DFT results

r2SCAN molecular dynamics run on β-Si3N4(0001) with 6.0 NH2 and 6.0 NH per nm² after 6.0 NH2 per nm² were exchanged for Cl, one impact of a neutral 50 eV Ar atom, normal incidence, aimed 0.1 Å from the highest Si atom, on a line passing 1.00 Å from an Cl 1.7 Å above the top and 0.10 Å from an Si 0.1 Å below the top, slab at 0 K (remark: not checked against measurements; one trajectory, not a mean) finished: energy along the normal that the Cl ejected from the front lacks to escape = 0.12 eV, lateral kinetic energy of the Cl ejected from the front (as it comes clear) = 0.87 eV